tetragonal CoPtCu (space group I4mm), (100) surface plane, thickness t = 4.0 Å / PBEsol+SOC / surface energy 2.27 J/m²
ZrNb2CN2 (space group P-3m1), (10-10) surface, 10.9 Å film / DFT-HSE06 / work function 4.10 eV
monoclinic Ag₄AuSn (space group C2/m) / WC / computed band gap 0.00 eV
trigonal AuCu₂Sn₃ (space group P3̄m1) / DFT-HSE06 / density of states within about 0.4 eV of the Fermi level 0.268 states/eV per atom
tetragonal RhPt₄Al₅ (space group P4/m), (110) surface plane, thickness t = 4.8 Å / DFT-r2SCAN / surface energy 1.79 J/m²
BaPtSn3 (space group I4mm), Sb substituting for Sn (8-fold site), 1 in 15 / vdW-DF3-opt2 / density of states within about 0.4 eV of the Fermi level 0.352 states/eV per atom
Sr₄Mg₃, (110) slab, roughly 9 Å in thickness, outermost Mg sites occupied by Zn / DFT (LDA) / computed band gap 0.00 eV
chalcopyrite CGSe (space group I4̄2d) / PET-MAD-S 1.6+D3(BJ) (machine-learned potential) / shear modulus (Hill average) 27.82 GPa / Young's modulus (Hill average) 73.31 GPa / elastic constant C11 89.84 GPa / elastic constant C12 55.77 GPa / elastic constant C13 55.97 GPa / elastic constant C33 88.41 GPa